Calculated properties

| compound | space group | functional | result |
|---|---|---|---|
| Mo3Ni | Pm-3m | GGA-PBE | atomic volume 15 Å³ per atom |
| In2Ga2SbAs3 | R3m | r²SCAN | formation energy from the elements -0.3 eV atom⁻¹ |